Simulation summary

CrRu2Ir6 in C2/m was studied in r²SCAN, where its Ir-site bond length averaged over the 12 nearest neighbours equals 2.703 angstrom.